Computed values

crystal & case & theory & remark & result \\
\hline
bare Ru(0001) surface & reaction [C2H3O2]* + MoO2Cl2 → Cl* + [C2H3O2]MoO2Cl* at a full inhibitor layer of acetic acid (bound by AcOH → C2H3O2* + ½ H2; 7.6 per nm²), less one molecule per cell,, lateral cell area 1.57 nm², under 10 Pa of gas & transition-state theory on r2SCAN+rVV10 & not checked against measurements; from a constrained structure, not a true saddle; the top may be a constrained point on the way into the layer; with estimated vibrations & log10(k_−1/s⁻¹) for the reverse step at 400 °C 9.8 \\
amorphous Al$_2$O$_3$ with 7.2 OH/nm² & reaction [C6H6N]* + Mo(PhEt)2 → [C6H6N]Mo(PhEt)* + PhEt (Mo(PhEt)2 = bis(ethylbenzene)molybdenum) at a full inhibitor layer of aniline (bound by aniline + OH* → C6H6N* + H2O; 4.5 per nm²), lateral cell area 1.11 nm², under 10 Pa of gas & transition-state theory on optB88-vdW//r2SCAN+rVV10 & not checked against measurements; from a constrained structure, not a true saddle; one patch of a glass that a learned potential made; the slab has a lower form; with estimated vibrations & log10(k_−1/s⁻¹) for the reverse step at 250 °C -7.5; log10 of the probability of reaction per gas-surface collision at 250 °C -38.2 \\
bare TiN(100) surface & reaction MoOCl4 → MoOCl3* + Cl* at a full inhibitor layer of butanethiol (bound by BuSH → C4H9S* + ½ H2; 5.6 per nm²), less one molecule per cell,, lateral cell area 1.78 nm², under 10 Pa of gas & transition-state theory on r2SCAN+rVV10 & not checked against measurements; from a constrained structure, not a true saddle; other bonds change too; the inhibitors move aside, over an unknown barrier; the reference layer relaxed to a lower form; the top may be a constrained point on the way into the layer; with estimated vibrations & log10(k_−1/s⁻¹) for the reverse step at 400 °C 6.7 \\
a-Si$_3$N$_4$ with 4.3 NH$_2$/nm² and 4.3 NH/nm² & reaction N-H* + MoCl5 → N-MoCl4* + HCl at a full inhibitor layer of pinacolborane (bound by HBpin + H* → BC6H12O2* + H2; 1.7 per nm²), lateral cell area 1.16 nm², under 10 Pa of gas & transition-state theory on optB88-vdW//r2SCAN+rVV10 & not checked against measurements; its edge-sharing tetrahedra may be unusually reactive; one patch of a glass that a learned potential made; other bonds change too; the slab has a lower form; with estimated vibrations & log10(k_−1/s⁻¹) for the reverse step at 400 °C 6.0; Arrhenius desorption energy E$_{des}$ of the gaseous product, T = 400 °C 0.44 eV; log10(k$_{des}$/s⁻¹) of the gaseous product at 400 °C 12.7 \\
bare Cu(111) & reaction C3H7Cl2Si* → C3H7* + Cl2Si* at a full inhibitor layer of trichloro(propyl)silane (bound by Si(nPr)Cl3 → SiC3H7Cl2* + Cl*; 2.0 per nm²), 1.48 nm² cell & transition-state theory on optB88-vdW//r2SCAN+rVV10 & r2SCAN+rVV10 missed its lab check on layers' densities and losses; an unconfirmed saddle; the products may lie far above their lowest places; with estimated vibrations & log10(k_−1/s⁻¹) for the reverse step at 250 °C 12.9 \\
AlN(0001) with 3/4 ML NH$_2$ and 1/4 ML NH$_3$ on the top-layer Al atoms & reaction N-H* + Ru(EtCp)2 → N-Ru(EtCp)* + EtCpH (Ru(EtCp)2 = bis(ethylcyclopentadienyl)ruthenium), lateral cell area 1.00 nm², under 10 Pa of gas & transition-state theory on r2SCAN+rVV10 & this method missed its lab check on sticking probabilities; a lower path may exist; the polar slab has an unscreened field & log10(k_−1/s⁻¹) for the reverse step at 250 °C 12.4; log10 of the probability of reaction per gas-surface collision at 250 °C -30.5 \\
bare Co(0001) surface & reaction MoOCl4 → MoOCl3* + Cl*, lateral cell area 0.84 nm², under 10 Pa of gas & transition-state theory on optB88-vdW//r2SCAN+rVV10 & r2SCAN+rVV10 missed its lab check on sticking probabilities; a lower path may exist; its electronic state is in doubt; with estimated vibrations & log10(k_−1/s⁻¹) for the reverse step at 250 °C 6.6 \\
bare amorphous HfO2 & reaction HfCl4 → HfCl3* + Cl*, 1.19 nm² cell, gas at 10 Pa & transition-state theory on ωB97M-V//r2SCAN+rVV10 & r2SCAN+rVV10 missed its lab check on sticking probabilities; an unconfirmed saddle; one patch of a glass that a learned potential made; other bonds change too; with estimated vibrations & log10(k_−1/s⁻¹) for the reverse step at 250 °C 10.4 \\
disordered RuO2 layer on Ru(0001), with 3.8 OH per nm² (a model of ruthenium's native oxide) & reaction Ru(EtCp)2 → C14H17Ru* + H* (by C-H scission; Ru(EtCp)2 = bis(ethylcyclopentadienyl)ruthenium) at a full inhibitor layer of (dimethylamino)trimethylsilane (bound by SiMe3(NMe2) + H* → SiC3H9* + C2H7N; 2.5 per nm²), 1.57 nm² cell, gas at 10 Pa & transition-state theory on rev-vdW-DF2//r2SCAN+rVV10 & not checked against measurements; a product has no bond to the surface, and might desorb; from a constrained structure, not a true saddle; its electronic state is in doubt; one patch of a glass that a learned potential made; with estimated vibrations & log10(k_−1/s⁻¹) for the reverse step at 250 °C 8.2 \\
bare Mo(110) surface & reaction [C4H10N]* + MoCl5 → Cl* + [C4H10N]MoCl4 at a full inhibitor layer of butylamine (bound by BuNH2 → C4H10N* + ½ H2; 5.9 per nm²), lateral cell area 1.54 nm², under 10 Pa of gas & transition-state theory on r2SCAN+rVV10 & not checked against measurements; each molecule is taken to wait as the bound ion; from a constrained structure, not a true saddle; the top may be a constrained point on the way into the layer; with estimated vibrations & log10(k_−1/s⁻¹) for the reverse step at 400 °C 0.3; log10 of the probability of reaction per gas-surface collision at 400 °C -7.2 \\
amorphous TiO2 with 4.1 OH per nm² & reaction O-[C3H9Si]* + HfCl4 → O-HfCl3* + [C3H9Si]Cl at a full inhibitor layer of (dimethylamino)trimethylsilane (bound by SiMe3(NMe2) + H* → SiC3H9* + C2H7N; 3.4 per nm²), 1.46 nm² cell, gas at 10 Pa & transition-state theory on r2SCAN+rVV10 & not checked against measurements; from a constrained structure, not a true saddle; includes a rearrangement of the surface; one patch of a glass that a learned potential made; the top may be a constrained point on the way into the layer; with estimated vibrations & log10(k_−1/s⁻¹) for the reverse step at 250 °C 1.0 \\
bare Ir(111) surface & reaction MoOCl4 → MoOCl3* + Cl*, lateral cell area 1.02 nm², under 10 Pa of gas & transition-state theory on r2SCAN+rVV10 & this method missed its lab check on sticking probabilities; a lower, reacted state exists; other bonds change too & log10(k_−1/s⁻¹) for the reverse step at 250 °C 8.8 \\
amorphous MoO$_3$, OH coverage 4.1 nm⁻² (native MoOx model) & reaction Ru(dmbd)(CO)3 → Ru(dmbd)(CO)2* + CO (Ru(dmbd)(CO)3 = tricarbonyl(2,3-dimethylbutadiene)ruthenium), lateral cell area 1.46 nm², under 10 Pa of gas & transition-state theory on r2SCAN+rVV10 & this method missed its lab check on sticking probabilities; an approximate top, which may be no true saddle; its electronic state is in doubt; one patch of a glass that a learned potential made & log10(k_−1/s⁻¹) for the reverse step at 250 °C 10.4; log10 of the probability of reaction per gas-surface collision at 250 °C -6.4 \\
wz-CoO(0001) with 5.7 bridging OH nm⁻², as a model of the native oxide on cobalt & reaction [C5H7O2]* + HfCl4 → Cl* + [C5H7O2]HfCl3* at a full inhibitor layer of acetylacetone (enol) (bound by Hacac + OH* → C5H7O2* + H2O; 2.8 per nm²), lateral cell area 1.40 nm², under 10 Pa of gas & transition-state theory on HSE06-D3(BJ)//r2SCAN+rVV10 & not checked against measurements; from a constrained structure, not a true saddle; other bonds change too; with estimated vibrations & log10(k_−1/s⁻¹) for the reverse step at 250 °C 2.1 \\
bare Pt(111) & reaction MoCp2H2 → C10H11Mo* + H* (by C-H scission; MoCp2H2 = bis(cyclopentadienyl)dihydridomolybdenum), 1.07 nm² cell, gas at 10 Pa & transition-state theory on r2SCAN+rVV10 & this method missed its lab check on sticking probabilities; its electronic state is in doubt; with estimated vibrations & log10(k_−1/s⁻¹) for the reverse step at 250 °C 1.6; log10 of the probability of reaction per gas-surface collision at 250 °C 0.0 \\
bare W(110) & reaction [C5H14NSi]* + HfCp2Me2 → Me* + [C5H14NSi]Hf(C5H5)2Me* (HfCp2Me2 = bis(cyclopentadienyl)dimethylhafnium) at a full inhibitor layer of (dimethylamino)trimethylsilane (bound by SiMe3(NMe2) → SiC5H14N* + ½ H2; 2.0 per nm²), 1.48 nm² cell, gas at 10 Pa & transition-state theory on rev-vdW-DF2//r2SCAN+rVV10 & not checked against measurements; from a constrained structure, not a true saddle; other bonds change too; with estimated vibrations & log10(k_−1/s⁻¹) for the reverse step at 250 °C -0.6 \\